Computed values

compound  space group  case  functional  remark  result
Al6As4BiSb  C222  -  HSEsol  doubtful: it includes the strain energy of another functional's geometry  energy of mixing from Al3As2Bi and Al3As2Sb in the I-4m2 structure 0.573 meV/atom
ZnLiPS4  I-4  neutral native Li interstitial (Li_{i}), 35 atoms per supercell  PW91  doubtful: the moment doesn't fit the electron count, so bands are partly filled on this k-mesh  net spin moment of the cell 0.533 μB; largest spin moment on one atom 0.021 μB
MoSeTe  -  sheet  DFT-LDA  doubtful  mean electron effective mass 0.58 m_e
InScN2  Pmmn  (010) slab, film 4.6 angstroms in thickness  DFT (PBE)  -  surface energy 0.94 J/m2